{"compound": "Hf2ZrV2Se10", "space_group": "C2/m", "method": "BEEF-vdW", "calculated band gap [eV]": 0.00}